RbHIBr [Pm]
functional: r²SCAN + spin-orbit coupling
valence spin splitting: 0.00 meV
valence spin splitting coefficient α: 0.06 eV Å
conduction spin splitting: 0.00 meV
conduction spin splitting coefficient α: 0.09 eV Å

beryllium metaphosphate (BeP$_{2}$O$_{6}$) [P2$_{1}$/c, No. 14]
functional: r2SCAN
hole mass (at 24° from [101]): 6.9 m_e
hole mass (along b): 29 m_e
hole mass (along [10−1]): 33 m_e

Li$_{3}$Dy$_{2}$ErS$_{6}$ [C2/m, No. 12]
functional: r2SCAN
volume: 20 Å³ per atom

Ca$_{3}$Mg$_{4}$In$_{4}$ [Immm, No. 71]
functional: r2SCAN
reflectance (450 nm): 65 %
reflectance (550 nm): 68 %
reflectance (633 nm): 63 %
reflectance (650 nm): 62 %

Y$_{5}$As$_{4}$S [I4/m, No. 87]
functional: r2SCAN
mean Bader charge (Y): 1.82 e
mean Bader charge (As): -1.89 e
mean Bader charge (S): -1.55 e

Ba$_{8}$AsP$_{3}$Br$_{4}$ [R$\bar{3}$m, No. 166]
functional: r²SCAN+rVV10
mean Bader basin volume (Ba): 30.0 Å³
mean Bader basin volume (As): 46.3 Å³
mean Bader basin volume (P): 43.9 Å³
mean Bader basin volume (Br): 44.1 Å³

NiGa$_{2}$CrO$_{6}$ [C2/c, No. 15]
functional: r²SCAN+U
elastic constant (C46): 14.8 GPa

HfZr2NiCu2In3 [Amm2]
functional: r2SCAN
electrons per atom (filled shells, Hf 5d): 3.0
band centre from the Fermi level (filled shells, Hf 5d): -2.00 eV
electrons per atom (filled shells, Zr 4d): 3.1
band centre from the Fermi level (filled shells, Zr 4d): -1.82 eV
electrons per atom (filled shells, Ni 3d): 8.9
band centre from the Fermi level (filled shells, Ni 3d): -2.04 eV

Sr$_{4}$ZnGa [P4/mmm, No. 123]
functional: r²SCAN+rVV10
colour CIELAB (L*): 84
colour CIELAB (a*): -4
colour CIELAB (b*): 15
colour CIELAB (C*): 16

KAl$_{2}$Br$_{7}$ [P2$_{1}$/c, No. 14]
functional: HSE06
theoretical least direct gap: 5.39 eV
theoretical band gap with spin-orbit coupling: 5.33 eV

MgRh$_{3}$Sn$_{2}$ [Cmmm, No. 65]
functional: r2SCAN
volume: 16 Å³ per atom

CaScTaIr$_{2}$ [I$\bar{4}$m2, No. 119]
functional: r2SCAN
quadrupole coupling size (Sc): 20.7 MHz
highest NQR line (Sc): 4.44 MHz
field gradient Vzz (Ta): 13.8 ×10²¹ V/m²
field gradient's asymmetry (Ta): 0.00
quadrupole coupling size (Ta): 1055 MHz
highest NQR line (Ta): 226 MHz

La$_{3}$Mg$_{3}$Ir$_{2}$Pd [P$\bar{6}$2m, No. 189]
functional: r2SCAN
states at Fermi level with spin-orbit coupling: 0.58 per eV per atom

RbFeSbF$_{6}$ [P1, No. 1]
functional: r²SCAN+U
energy of formation: -2.6 eV per atom

FeNi$_{3}$ [Pmmm, No. 47]
functional: r2SCAN
absorption of a small sphere in water (400 to 700 nm): 12 μm²/μm³
absorption of a small sphere in water (700 to 1350 nm): 4.2 μm²/μm³

Ca$_{2}$InTaO$_{6}$ [C2/m, No. 12]
functional: HSE06
theoretical least direct gap: 5.42 eV
theoretical band gap with spin-orbit coupling: 5.37 eV
theoretical least direct gap with spin-orbit coupling: 5.41 eV